Ag6CuNiIn4 (Cm) / BLYP (remark: doubtful: it includes the strain energy of another functional's geometry) / ΔH_mix relative to Ag3CuIn2 (Amm2) and Ag3NiIn2 (Amm2) 0.049 meV atom⁻¹